Simulation summary

Compound  Space group  Case  Theory  Electron effective mass [electron masses]
monoclinic MgZn2O3  Cm  +3.6% biaxial (100) strain at constant perpendicular cell length  DFT (r2SCAN)  0.24